Simulation summary

ZnTiF6 [R-3]; r2SCAN0; formation enthalpy -3.42 eV/atom
Ga2YGdO6 [Pmc21]; r2SCAN; formation enthalpy -2.97 eV/atom
Al9Nb7 [P4/mmm]; r2SCAN; formation enthalpy -0.33 eV/atom
α-quartz silicon dioxide [P3221]; r2SCAN+U; formation enthalpy -3.12 eV/atom; vs lab value: formation enthalpy -910.94 kJ/mol (alpha quartz)
W7FeY16O48 [P1]; r2SCAN0; formation enthalpy -3.20 eV/atom
YGa15Al16As32 [I-42m]; r2SCANh; formation enthalpy -0.57 eV/atom
hexagonal InFeO3 [P63/mmc]; r2SCAN+U; formation enthalpy -1.81 eV/atom
Cu4Dy4K2S9 [C2/m]; r2SCAN; formation enthalpy -1.66 eV/atom
NbCaO4 [P-1]; HSEsol; formation enthalpy -2.79 eV/atom
Al4NiSc2Si2 [I4/mmm]; r2SCAN+rVV10; formation enthalpy -0.60 eV/atom
Zn2SrO3 [Immm]; r2SCAN; formation enthalpy -2.06 eV/atom
copper barium tin sulfide [I222]; r2SCAN; formation enthalpy -0.94 eV/atom
NaNdC2O6 [Pmc21]; r2SCAN; formation enthalpy -2.29 eV/atom
molybdenum tetraboride [Immm]; r2SCAN+rVV10; formation enthalpy -0.18 eV/atom
NbGe [Pnma]; r2SCAN; formation enthalpy -0.27 eV/atom
antifluorite dirubidium oxide; r2SCAN; formation enthalpy -1.06 eV/atom; vs lab value: formation enthalpy -330 kJ/mol (antifluorite, 298 K)
AgPN2 [I-42d]; HSE06; formation enthalpy -0.10 eV/atom
Co2CeAs2 [I4/mmm]; r2SCAN; formation enthalpy -0.74 eV/atom
Au4Al [I4/m]; r2SCAN; formation enthalpy -0.17 eV/atom
Ca8La8Co7Nb8VO48 [P1]; r2SCAN+U; formation enthalpy -3.07 eV/atom
V3RuIn12O28 [Imm2]; r2SCAN; formation enthalpy -1.90 eV/atom
Cd5Se4S [I-4]; r2SCAN; formation enthalpy -0.77 eV/atom
cubic zinc(II) sulfide; r2SCAN+rVV10; formation enthalpy -0.97 eV/atom; vs lab value: formation enthalpy -206 kJ/mol (sphalerite, 298 K)
chalcopyrite CuAlSe2 [I-42d]; HSE06+D3; formation enthalpy -0.76 eV/atom